compound, symmetry, case, method, remark, ionization potential [eV], experiment
t-HfO₂(100) surface, -, 7.2 Å slab, DFT (r2SCAN), -, 6.15, -
GeSb₂Se₄, "R3m, No. 160", "freestanding sheet, number of layers: 1", DFT (LDA), doubtful, 4.90, -
LiF, Fm-3m, "(001) surface, 4.0 Å film", rSCAN, -, 8.20, "LiF (Fm-3m): ionisation energy 12 eV (approximate value, top of F 2p valence band)"
InAs, -, "(110) film, about 9 Å thick, with N for the outermost As", DFT (PBE), -, 4.79, -